[r²SCAN] Cs2NbOF5 (I4mm): effective mass of holes in the a–b plane = 43 m₀
[r²SCAN] Sn2Cu5Ti (P4/mmm, no. 123): interband contribution to ε2 at 0.5 eV = 29, interband contribution to ε2 at 0.75 eV = 24, interband contribution to ε2 at 1 eV = 24, interband contribution to ε2 at 1.25 eV = 29, interband contribution to ε2 at 1.5 eV = 40, interband contribution to ε2 at 2 eV = 26